NbVFe2Sb2 in Pm / r2SCAN meta-GGA / computed band gap with SOC: 0.00 eV
Cu1 Pt2 in Cmcm, No. 63 / r2SCAN meta-GGA / volume: 14 Å³/atom